Computed values

formula, symmetry, case, theory, remark, dipole moment per step-edge period μ_step (positive for a work function decrease) [D]
CoSi2, -, "B step (close-packed, with a triangular microfacet) on the (111) surface, fluorite structure, unreconstructed, terrace ending in a whole Si-Co-Si layer, one layer high, from the vicinal (331) surface with terraces 7.6 Å wide, lowest-energy edge termination in PBEsol at midway chemical potentials, whose least coordinated atom is Co with 6 neighbours, stoichiometric", LDA on rescaled PBEsol geometries, such dipoles came out smaller than the few measured ones, 0.126
cubic Cu, Fm3̄m, "[010] step on the (100) surface, unreconstructed, one layer high, from the vicinal (501) surface with terraces 8.9 Å wide", LDA on rescaled PBEsol geometries, such dipoles came out smaller than the few measured ones, 0.106